* decomposition of adsorbed CHCHCC to adsorbed CHCC and adsorbed CH on the Ru(10$\bar{1}$5) surface: r2SCAN+rVV10//rev-vdW-DF2 (remark: not checked against measurements) reaction energy for separately adsorbed reactants and products -0.30 eV